Computed values

1. amorphous In-Ga-Zn oxide (In:Ga:Zn = 1:3:2), O atom (neighbours Ga at 1.89 Å (which has 4 O), Zn at 1.97 Å (4 O), Ga at 2.01 Å (5 O), In at 2.23 Å (5 O); 3.13 Å from the defect) at an O vacancy (charge +2; the missing O was bonded to 2 In and 1 Zn; nearest metals In at 2.2 Å, In at 2.5 Å, Zn at 2.7 Å, Ga at 3.4 Å and Ga at 3.5 Å), 1 eV broadening, energy scale calibrated to ZnO's measured peak: r²SCAN with a full core hole (remark: such values missed their lab check; a learned potential made the glass; includes a lasting rearrangement of the glass) oxygen K-edge photoabsorption onset (defined by σ reaching 0.25 Mb) 532.66 eV, O K-edge XAS intensity-weighted average energy (IWAE, 528–548 eV) 538.64 eV, 1st peak energy in O K-XANES (of 2 peaks) 535.5 eV, hν at the 2nd of 2 O K-edge absorption maxima 540.5 eV
2. amorphous In-Ga-Zn oxide (In:Ga:Zn = 4:1:1), O atom (neighbours Ga at 1.83 Å (which has 4 O), In at 2.10 Å (5 O), In at 2.14 Å (5 O)), defect-free, quenched sample 2, 1 eV broadening, energy scale calibrated to ZnO's measured peak: LAK with a full core hole on r²SCAN geometries (remark: such values missed their lab check; a learned potential made the glass) oxygen K-edge photoabsorption onset (defined by σ reaching 0.25 Mb) 531.90 eV, O K-edge XAS intensity-weighted average energy (IWAE, 528–548 eV) 538.40 eV, 1st peak energy in O K-XANES (of 3 peaks) 533.5 eV, hν at the 2nd of 3 O K-edge absorption maxima 535.3 eV, hν at O K-edge XAS peak 3 of 3 537.9 eV
3. InGaZnO4 in the amorphous phase, O atom (neighbours Ga at 1.87 Å (which has 4 O), Ga at 1.92 Å (4 O), In at 2.11 Å (5 O); 2.56 Å from the defect) at an O vacancy (charge +2; the missing O was bonded to 2 In and 2 Ga; nearest metals Ga at 2.2 Å, In at 2.3 Å, Ga at 2.3 Å, In at 2.7 Å and Zn at 3.0 Å), spectrum broadened by 1 eV, photon energies calibrated using the experimental ZnO peak: LAK with a full core hole on r²SCAN geometries (remark: such values missed their lab check; a learned potential made the glass; includes a lasting rearrangement of the glass) oxygen K-edge photoabsorption onset (defined by σ reaching 0.25 Mb) 531.76 eV, O K-edge XAS intensity-weighted average energy (IWAE, 528–548 eV) 538.72 eV, 1st peak energy in O K-XANES (of 4 peaks) 533.5 eV, hν at the 2nd of 4 O K-edge absorption maxima 538.0 eV, hν at O K-edge XAS peak 3 of 4 542.9 eV, photon energy of the 4th of 4 absorption maxima at the oxygen K edge 546.0 eV
4. amorphous In-Ga-Zn-O (In:Ga:Zn = 3:1:1), O atom (neighbours In at 2.10 Å (which has 6 O), In at 2.12 Å (5 O), In at 2.14 Å (6 O)), quenched structure 3, no defects, broadening of 1 eV, energy axis shifted so the ZnO peak matches experiment: r²SCAN with half a core hole (remark: such values missed their lab check; a learned potential made the glass) oxygen K-edge photoabsorption onset (defined by σ reaching 0.25 Mb) 531.12 eV, O K-edge XAS intensity-weighted average energy (IWAE, 528–548 eV) 538.26 eV, 1st peak energy in O K-XANES (of 4 peaks) 533.3 eV, hν at the 2nd of 4 O K-edge absorption maxima 536.7 eV, hν at O K-edge XAS peak 3 of 4 538.6 eV, photon energy of the 4th of 4 absorption maxima at the oxygen K edge 544.9 eV
5. amorphous In-Ga-Zn-O (In:Ga:Zn = 1:3:6), O atom (neighbours Ga at 1.84 Å (which has 4 O), Ga at 1.88 Å (4 O), Zn at 1.98 Å (4 O); 3.63 Å from the defect) at an O vacancy (charge 0; the missing O was bonded to 2 Ga and 1 Zn; nearest metals Ga at 1.3 Å, Ga at 1.3 Å, Zn at 3.0 Å, Zn at 3.0 Å and Zn at 3.5 Å), spectrum broadened by 1 eV, photon energies calibrated using the experimental ZnO peak: r²SCAN with a full core hole (remark: such values missed their lab check; a learned potential made the glass; includes a lasting rearrangement of the glass) oxygen K-edge photoabsorption onset (defined by σ reaching 0.25 Mb) 532.71 eV, O K-edge XAS intensity-weighted average energy (IWAE, 528–548 eV) 538.77 eV, 1st peak energy in O K-XANES (of 3 peaks) 534.8 eV, hν at the 2nd of 3 O K-edge absorption maxima 537.6 eV, hν at O K-edge XAS peak 3 of 3 546.3 eV
6. amorphous In-Ga-Zn-O (In:Ga:Zn = 1:1:4), O atom (neighbours Zn at 1.95 Å (which has 4 O), In at 2.04 Å (5 O), In at 2.10 Å (6 O)), quenched structure 2, no defects, broadening of 1 eV, energy axis shifted so the ZnO peak matches experiment: LAK with a full core hole on r²SCAN geometries (remark: such values missed their lab check; a learned potential made the glass) oxygen K-edge photoabsorption onset (defined by σ reaching 0.25 Mb) 531.11 eV, O K-edge XAS intensity-weighted average energy (IWAE, 528–548 eV) 538.64 eV, 1st peak energy in O K-XANES (of 3 peaks) 532.7 eV, hν at the 2nd of 3 O K-edge absorption maxima 538.1 eV, hν at O K-edge XAS peak 3 of 3 541.5 eV
7. amorphous In-Ga-O with In:Ga = 1:1, O atom (neighbours Ga at 1.81 Å (which has 4 O), In at 2.11 Å (6 O), In at 2.16 Å (6 O)), quenched structure 2 without defects, reorganized into a lower-energy form, spectrum broadened by 1 eV, energy scale aligned using the measured ZnO peak: LAK with a full core hole on r²SCAN geometries (remark: such values missed their lab check; a learned potential made the glass) oxygen K-edge photoabsorption onset (defined by σ reaching 0.25 Mb) 531.64 eV, O K-edge XAS intensity-weighted average energy (IWAE, 528–548 eV) 538.29 eV, 1st peak energy in O K-XANES (of 2 peaks) 533.8 eV, hν at the 2nd of 2 O K-edge absorption maxima 539.3 eV
8. amorphous In2O3, O atom (neighbours In at 2.13 Å (which has 5 O), In at 2.24 Å (5 O), In at 2.29 Å (5 O), In at 2.52 Å (6 O); 2.71 Å from the defect) at an O vacancy (charge +2; the missing O was bonded to 3 In; nearest metals In at 2.2 Å, In at 2.4 Å, In at 2.6 Å, In at 3.2 Å and In at 3.6 Å), 1 eV broadening, energy scale calibrated to ZnO's measured peak: r²SCAN with half a core hole (remark: such values missed their lab check; a learned potential made the glass) oxygen K-edge photoabsorption onset (defined by σ reaching 0.25 Mb) 530.87 eV, O K-edge XAS intensity-weighted average energy (IWAE, 528–548 eV) 537.85 eV, 1st peak energy in O K-XANES (of 5 peaks) 532.6 eV, hν at the 2nd of 5 O K-edge absorption maxima 535.6 eV, hν at O K-edge XAS peak 3 of 5 537.8 eV, photon energy of the 4th of 5 absorption maxima at the oxygen K edge 544.3 eV
9. amorphous In-Ga-Zn-O (In:Ga:Zn = 4:2:3), O atom (neighbours In at 2.05 Å (which has 5 O), In at 2.10 Å (5 O), In at 2.11 Å (6 O)), quenched structure 2, no defects, broadening of 1 eV, energy axis shifted so the ZnO peak matches experiment: LAK with a full core hole on r²SCAN geometries (remark: such values missed their lab check; a learned potential made the glass) oxygen K-edge photoabsorption onset (defined by σ reaching 0.25 Mb) 531.43 eV, O K-edge XAS intensity-weighted average energy (IWAE, 528–548 eV) 538.28 eV, 1st peak energy in O K-XANES (of 2 peaks) 532.8 eV, hν at the 2nd of 2 O K-edge absorption maxima 536.9 eV
10. amorphous In-Ga-O with In:Ga = 3:1, O atom (neighbours In at 2.14 Å (which has 6 O), In at 2.19 Å (6 O), In at 2.19 Å (6 O), In at 2.35 Å (6 O)), quenched structure 4, no defects, broadening of 1 eV, energy axis shifted so the ZnO peak matches experiment: r²SCAN with a full core hole (remark: such values missed their lab check; a learned potential made the glass) oxygen K-edge photoabsorption onset (defined by σ reaching 0.25 Mb) 531.66 eV, O K-edge XAS intensity-weighted average energy (IWAE, 528–548 eV) 538.08 eV, 1st peak energy in O K-XANES (of 3 peaks) 533.5 eV, hν at the 2nd of 3 O K-edge absorption maxima 536.3 eV, hν at O K-edge XAS peak 3 of 3 538.6 eV
11. amorphous In-Ga-Zn oxide (In:Ga:Zn = 2:1:2), O atom (neighbours Ga at 2.01 Å (which has 6 O), In at 2.17 Å (6 O), Zn at 2.22 Å (5 O), In at 2.26 Å (5 O)), defect-free, quenched sample 4, 1 eV broadening, energy scale calibrated to ZnO's measured peak: LAK with a full core hole on r²SCAN geometries (remark: such values missed their lab check; a learned potential made the glass) oxygen K-edge photoabsorption onset (defined by σ reaching 0.25 Mb) 531.42 eV, O K-edge XAS intensity-weighted average energy (IWAE, 528–548 eV) 538.25 eV, 1st peak energy in O K-XANES (of 2 peaks) 534.4 eV, hν at the 2nd of 2 O K-edge absorption maxima 539.4 eV
12. amorphous In-Ga-Zn-O (In:Ga:Zn = 1:1:2), O atom (neighbours Ga at 1.82 Å (which has 4 O), Zn at 1.92 Å (4 O), Zn at 1.95 Å (3 O); 3.47 Å from the defect) at an O vacancy (charge 0; the missing O was bonded to 2 In and 2 Zn; nearest metals Zn at 1.7 Å, In at 2.2 Å, In at 2.6 Å, Zn at 3.0 Å and Ga at 3.1 Å), spectrum broadened by 1 eV, photon energies calibrated using the experimental ZnO peak: r²SCAN with a full core hole (remark: such values missed their lab check; a learned potential made the glass) oxygen K-edge photoabsorption onset (defined by σ reaching 0.25 Mb) 532.03 eV, O K-edge XAS intensity-weighted average energy (IWAE, 528–548 eV) 538.84 eV, 1st peak energy in O K-XANES (of 2 peaks) 535.0 eV, hν at the 2nd of 2 O K-edge absorption maxima 537.6 eV
13. amorphous Ga2O3, O atom (neighbours Ga at 1.85 Å (which has 4 O), Ga at 1.85 Å (4 O), Ga at 2.02 Å (5 O)), defect-free, quenched sample 2, 1 eV broadening, energy scale calibrated to ZnO's measured peak: r²SCAN with half a core hole (remark: such values missed their lab check; a learned potential made the glass) oxygen K-edge photoabsorption onset (defined by σ reaching 0.25 Mb) 532.81 eV, O K-edge XAS intensity-weighted average energy (IWAE, 528–548 eV) 539.28 eV, 1st peak energy in O K-XANES (of 2 peaks) 535.3 eV, hν at the 2nd of 2 O K-edge absorption maxima 541.6 eV
14. amorphous In-Ga-Zn-O (In:Ga:Zn = 1:2:1), O atom (neighbours Ga at 1.83 Å (which has 4 O), Ga at 1.89 Å (4 O), Zn at 1.92 Å (4 O); 2.41 Å from the defect) at an O vacancy (charge 0; the missing O was bonded to 3 Ga; nearest metals Ga at 1.5 Å, Ga at 1.7 Å, Ga at 2.6 Å, Ga at 3.4 Å and Zn at 3.4 Å), spectrum broadened by 1 eV, photon energies calibrated using the experimental ZnO peak: r²SCAN with a full core hole (remark: such values missed their lab check; a learned potential made the glass) oxygen K-edge photoabsorption onset (defined by σ reaching 0.25 Mb) 532.85 eV, O K-edge XAS intensity-weighted average energy (IWAE, 528–548 eV) 538.87 eV, 1st peak energy in O K-XANES (of 2 peaks) 536.1 eV, hν at the 2nd of 2 O K-edge absorption maxima 543.5 eV